r²SCAN run on AlCoTh (P6̄2m, no. 189) finished: magnetic moment = 0.00 Bohr magnetons per atom
r²SCAN run on Cs₄N₉Br (Im3̄, no. 204) finished: magnetic moment = 0.00 Bohr magnetons per atom
r²SCAN run on HZO (HfZrO₄) (P1̄, no. 2) finished: magnetic moment = 0.00 Bohr magnetons per atom
r²SCAN run on Pt₃BaGe (P4mm, no. 99) finished: magnetic moment = 0.00 Bohr magnetons per atom